formula	space group	method	remark	formation energy referenced to the I-42m phases of BaCaHf2O6 and BaCaSn2O6 [meV per atom]
BaCaHfSnO6	I-4	r2SCAN+D3(BJ)-ATM	doubtful: the cell and its end members may not have kept one structure	-11.44